Simulation summary

crystal	space group	theory	critical temperature within the anisotropic Migdal–Eliashberg formalism [K]	lab value
CuSe2	Pa-3, #205	anisotropic Eliashberg theory in PBEsol	3.1	superconducting temperature 2.4 K (pyrite, synthesized under high pressure)